LC-ωPBE-D3(BJ)/SMD//B3LYP-D4 with no outer waters gives [Co(H2O)6]^2+ + C3H3NS <=> [Co(C3H3NS)(H2O)5]^2+ + H2O (aqueous) (ligand, in any protonation state: thiazole) (remark: the same calculation in ωB97M-V/SMD missed its lab check; the method's mean absolute error on like measurements is 8.8 log units) a log10 of the binding constant at 25 °C of 2.5.

ωB97M-V/C-PCM//B3LYP-D4 with no outer waters gives the aqueous equilibrium [Ce(H2O)8]³⁺ + Br⁻ ⇌ [CeBr(H2O)8]²⁺ (remark: the same calculation in ωB97M-V/SMD missed its lab check) a log10 of the binding constant at 25 °C of 8.0.